Simulation summary

fluorite-type ScH2 was studied in PBEsol, where its near-Fermi-level density of states (DOS, window half-width ≈ 0.2 eV) equals 0.234 states/eV per atom, its avg. Fermi velocity v_F equals 5.662 10⁵ m/s, its G_H equals 69.69 GPa, its modulus of elasticity (Hill average) equals 170.6 GPa, its elastic stiffness c11 equals 175.0 GPa and its elastic stiffness c12 equals 66.97 GPa.

Within LDA, cubic Fe [Im-3m] is found to have a near-Fermi-level density of states (DOS, window half-width ≈ 0.2 eV) of 1.044 states/eV per atom, an avg. Fermi velocity v_F of 4.201 10⁵ m/s, a spin polarisation near the Fermi level of 30.16 %, a G_H of 115.8 GPa, a modulus of elasticity (Hill average) of 300.5 GPa and an elastic stiffness c11 of 351.6 GPa. In the lab, Fe (Im-3m) shows a shear modulus of 82 GPa (polycrystal, electrolytic), a Young's modulus of 211.4 GPa (bcc) and a C11 of 237 GPa (α, bcc, single crystal, 298 K).

Within optB88-vdW, ScVBr6 [P-31m] (-1% uniaxial strain along [1-100]) is found to have a near-Fermi-level density of states (DOS, window half-width ≈ 0.2 eV) of 0.735 states/eV per atom, a spin polarisation near the Fermi level of 100 % and a max. atomic spin moment m_s of 1.903 μ_B.

CaCu5-type YCu5 (under biaxial strain of -1% in the (0001) plane) was studied in LDA (remark: doubtful: the average over energy may be far from the value at the Fermi level itself, and can even change the other way), where its near-Fermi-level density of states (DOS, window half-width ≈ 0.2 eV) equals 0.527 states/eV per atom.

Within optB86b-vdW, tetragonal RhPb2 [I4/mcm] is found to have a near-Fermi-level density of states (DOS, window half-width ≈ 0.2 eV) of 0.546 states/eV per atom.

Within PBEsol, tetragonal VTaC2 [I41/amd] is found to have a near-Fermi-level density of states (DOS, window half-width ≈ 0.2 eV) of 0.494 states/eV per atom.

Within r2SCAN, NbPtTe4 [C2/m] is found to have a near-Fermi-level density of states (DOS, window half-width ≈ 0.2 eV) of 0.608 states/eV per atom.

Within PBEsol, orthorhombic BaCuO2 [Cmmm] is found to have a near-Fermi-level density of states (DOS, window half-width ≈ 0.2 eV) of 0.359 states/eV per atom and an E − E(Cmcm) of 89.34 meV per atom.

Within PBE+D3, bcc Mg is found to have a near-Fermi-level density of states (DOS, window half-width ≈ 0.2 eV) of 0.371 states/eV per atom and an avg. Fermi velocity v_F of 12.73 10⁵ m/s.

orthorhombic TiTaSiGe [Pmm2] (under biaxial strain of -1.6% in the (010) plane) was studied in PBEsol, where its near-Fermi-level density of states (DOS, window half-width ≈ 0.2 eV) equals 0.476 states/eV per atom, its energy difference ΔE with respect to the unstrained lattice equals 5.004 meV per atom and its half-trace of the in-plane stress tensor (compression negative) equals -3.344 GPa.

Within LDA, TiVSi4 [F222] is found to have a near-Fermi-level density of states (DOS, window half-width ≈ 0.2 eV) of 0.323 states/eV per atom.

Within r2SCAN, rhombohedral Hg2NI [R3m] (at 2 GPa) is found to have a near-Fermi-level density of states (DOS, window half-width ≈ 0.2 eV) of 0.070 states/eV per atom.

orthorhombic ordered W0.5Mo0.5RuCo2 [Amm2] was studied in PBEsol, where its near-Fermi-level density of states (DOS, window half-width ≈ 0.2 eV) equals 0.793 states/eV per atom.

monoclinic Zr2CN [C2/m] (under biaxial strain of +1.2% in the (001) plane) was studied in AM05, where its near-Fermi-level density of states (DOS, window half-width ≈ 0.2 eV) equals 0.261 states/eV per atom, its energy difference ΔE with respect to the unstrained lattice equals 6.031 meV per atom and its half-trace of the in-plane stress tensor (compression negative) equals 6.404 GPa.

hexagonal BaCu [P63/mmc] was studied in LDA, where its near-Fermi-level density of states (DOS, window half-width ≈ 0.2 eV) equals 0.652 states/eV per atom.

Heusler Ni2CuSn was studied in PBE, where its near-Fermi-level density of states (DOS, window half-width ≈ 0.2 eV) equals 0.536 states/eV per atom and its avg. Fermi velocity v_F equals 6.273 10⁵ m/s.

HfNb3Si3Ge [Pm] (+1% uniaxial strain along [010]) was studied in WC, where its near-Fermi-level density of states (DOS, window half-width ≈ 0.2 eV) equals 0.577 states/eV per atom.

Within SCAN, hexagonal HfN [P63/mmc] is found to have a near-Fermi-level density of states (DOS, window half-width ≈ 0.2 eV) of 0.245 states/eV per atom.

cubic LuPtCu4 [F-43m] was studied in r2SCAN, where its near-Fermi-level density of states (DOS, window half-width ≈ 0.2 eV) equals 0.586 states/eV per atom.

orthorhombic HfCr3N4 [Cmmm] was studied in PBE, where its near-Fermi-level density of states (DOS, window half-width ≈ 0.2 eV) equals 0.371 states/eV per atom, its spin polarisation near the Fermi level equals 30.49 % and its max. atomic spin moment m_s equals 2.600 μ_B.

Within PBE, WHfS2Se2 [P-6m2] is found to have a near-Fermi-level density of states (DOS, window half-width ≈ 0.2 eV) of 0.155 states/eV per atom.

Cu3Au-type TiZn3 was studied in WC, where its near-Fermi-level density of states (DOS, window half-width ≈ 0.2 eV) equals 0.780 states/eV per atom and its avg. Fermi velocity v_F equals 3.567 10⁵ m/s.

rhombohedral LuFeCrO4 [R3m] (uniaxially strained by +1.2% along [0001]) was studied in PBE, where its near-Fermi-level density of states (DOS, window half-width ≈ 0.2 eV) equals 0.617 states/eV per atom, its spin polarisation near the Fermi level equals -56.60 %, its max. atomic spin moment m_s equals 3.698 μ_B, its energy difference ΔE with respect to the unstrained lattice equals 0.928 meV per atom and its σ_uniaxial (tensile > 0) equals 1.940 GPa.

Within PBEsol+SOC, diamond-cubic Ge [Fd-3m] is found to have a near-Fermi-level density of states (DOS, window half-width ≈ 0.2 eV) of 0.022 states/eV per atom.